[PBEsol ΔSCF on r²SCAN+rVV10 geometries] pristine Cu(111), surface Cu atom (bonded to 9 Cu, and to N of the adsorbate; level with the adsorbate-free surface's top heavy atom) beside intact adsorbed Co(CO)3(NO), θ = 1.14 nm⁻² (remark: its lab check passed, but had no case like this): Cu 2p3/2 core-level binding energy relative to EF (calibrated against one experimental peak) = 932.69 eV, Cu 2p3/2 binding energy shift relative to the substrate peak = -0.12 eV